First-principles data

Within r²SCAN, scandium incorporated on the vanadium sublattice (Sc_V) in V2AlC (P63/mmc) is found to have a local magnetic moment on Sc of 0 μ_B, a relaxation volume of 8.2 Å³, a nearest Sc–C separation of 2.17 Å and a nearest Sc–Al separation of 2.73 Å.